When TiAl(101) on WO3(−101) (monoclinic tungsten trioxide structure) is calculated with r2SCAN+rVV10 with HSE06 band edges, the electron barrier is -0.04 eV.
When a-Zr₀.₇Al₀.₃O₁.₅₉N₀.₁₈ on top of gallium nitride is calculated with r2SCAN with hybrid band edges (remark: a learned potential made the glass; this method failed a lab check: barrier for electrons), the electron barrier is 1.402 eV.
We ran r2SCAN+rVV10 with HSE06 band edges on a film of β-W(100) on monoclinic HZO(001) [ferroelectric hafnia (100)] (remark: this method failed a lab check: a barrier's change between two metals on one substrate) and found that its electron barrier is 1.32 eV and its hole barrier is 4.40 eV.
When the Nb₃Pb/diamond(110) metal-semiconductor junction is calculated with r2SCAN with HSE06 band edges (remark: this method failed its lab check), the electron barrier is 4.29 eV and the hole barrier is 1.01 eV.